Within r²SCAN, orthorhombic TbBS3 (Pna21, orthorhombic) is found to have a formation energy of -1.44 eV per atom.
orthorhombic AlIn2As3 (Imm2, orthorhombic) was studied in r2SCAN+rVV10, where its shear modulus μ equals 33 GPa and its elastic modulus (E) equals 85 GPa.
Within r²SCAN, the (100) surface of tetragonal lead tellurite (P41, tetragonal) is found to have an ionization energy of 5.86 eV.
Within r2SCAN+U, orthorhombic VMnSbO6 (Pbcn, orthorhombic) is found to have a ρ_calc of 5.41 g/cc and an E_hull (compound itself excluded from the hull) of -12 meV/atom.
Within r2SCAN+DMFT at 600 K with a fixed double counting, paramagnetic, from the conductivity under 0.5 eV, monoclinic Co4Fe5Ge (C2/m, monoclinic) is found to have a plasma energy from the DMFT conductivity integrated up to 0.5 eV of 4.27 eV.
orthorhombic AlTa3 (Cmcm, orthorhombic) was studied in r²SCAN, where its root-mean-square band velocity at EF equals 3.81 10⁵ m/s, its unscreened plasma frequency along a equals 2.81 eV, its plasma frequency ωp along b equals 2.61 eV and its plasma frequency along the c axis equals 3.22 eV.
Within r²SCAN, the (0001) surface of trigonal In2Mg3Se6 (P-3m1, trigonal) is found to have a surface energy per unit area of 0.03 J m⁻².
Within r2SCAN+U, triclinic V3Cr2Li5O10 (P-1, triclinic) is found to have a formation energy of -2.42 eV per atom.